Crystal & System & Method & Remark & Mean Ge ECoN & ⟨d_bond⟩ of Ge [Å] & Average Bader charge of Ge [e] & Average bond vector change in regions remote from the dopants [Å] \\
\hline
slab model of the orthorhombic Pca21 ZrO2 (010) surface (free-standing, 6 cation layers) & 2×1 surface supercell, polar axis c, bare, 1 Ge on the Zr sublattice per 54 Å² cell, dopants in the outermost cation layer & r2SCAN+rVV10 & not checked against measurements & 3.9 & 1.785 & 2.43 & 0.01 \\